tetragonal indium aluminum phosphide (InAlP$_2$) (#115), [001] axis strained uniaxially by +0.5% / GFN1-xTB (tight binding) / strain energy E$_s$ 0.097 meV atom⁻¹ / uniaxial stress (+ tensile, − compressive) 0.253 GPa
rocksalt calcium sulfide (#225), [001] axis strained uniaxially by +2% / DFT (PBEsol) (remark: doubtful: it includes the strain energy of another functional's geometry) / strain energy E$_s$ 7.743 meV atom⁻¹
cubic perovskite barium titanate, biaxially strained by +1.2% in the (001) plane / DFT (PBE) / strain energy E$_s$ 3.262 meV atom⁻¹ / average of the two in-plane principal stresses (tension taken as positive) 3.459 GPa
cubic lithium fluoride (LiF) (#225), biaxially strained by -0.5% in the (001) plane / r2SCAN meta-GGA / strain energy E$_s$ 0.352 meV atom⁻¹ / average of the two in-plane principal stresses (tension taken as positive) -0.795 GPa